1. MgF2(110), top Mg atom (originally bonded to 5 F) carrying 1 SCH3 (the surface has 1 F fewer), periodic surface cell, 1.58 nm² in area: r2SCAN+rVV10 net Bader charge on the Mg atom 1.79 e, sum of the Bader charges of the ligands -0.80 e, outward relaxation of the Mg atom 0.10 Å, shortest surface bond of the Mg atom 1.99 Å, number of surface atoms still bonded to the Mg atom 5